Simulation summary

bare Cu(111) substrate, ordered monolayer of the amine C8H19N (R-NH2 → RNH2*, R = octyl), packing density 3.64 molecules/nm², 1 per supercell
functional: optB88-vdW on rev-vdW-DF2 geometries
remark: this kind of calculation missed its lab check; such changes were mostly too negative; noisy by about 0.05 eV
change in work function on coating: -2.40 eV

bare (-111) surface of the monoclinic polymorph of HfO2, ordered monolayer of the phosphonic acid C6H6F9O3P (R-PO(OH)2 → RPO3H* + H*, R = 1H,1H,2H,2H-perfluorohexyl, H* on a surface anion), packing density 3.44 molecules/nm², 3 per supercell
functional: optB88-vdW on rev-vdW-DF2 geometries
remark: this kind of calculation missed its lab check; such changes were mostly too negative
change in work function on coating (the step in the vacuum level, with no band bending): 0.08 eV

clean alpha-Al2O3 (0001), ordered monolayer of the thiol C6H6S (R-SH → RS* + H*, R = phenyl, H* on a surface anion), packing density 3.41 molecules/nm², 2 per supercell
functional: optB88-vdW on rev-vdW-DF2 geometries
remark: this kind of calculation missed its lab check; such changes were mostly too negative
change in work function on coating (the step in the vacuum level, with no band bending): 0.00 eV